DFT results

[LAK on r²SCAN geometries] a-In-Zn-O (cation ratio In:Zn = 5:1), O atom (bonded to 2 In and 2 Zn; 3.73 Å from the defect) at an O vacancy holding one H (charge -1; as H on metal; the missing O was bonded to 4 In; nearest metals In at 2.0 Å, In at 2.2 Å, In at 2.3 Å, In at 2.4 Å and Zn at 3.3 Å) (remark: such values missed their lab check; a learned potential made the glass; it may ionize in a larger cell; metals trap two of the electrons, and in HSE06 such forms are almost never as stable as charge +1): quadrupole coupling C_Q of ¹⁷O = -1.54 MHz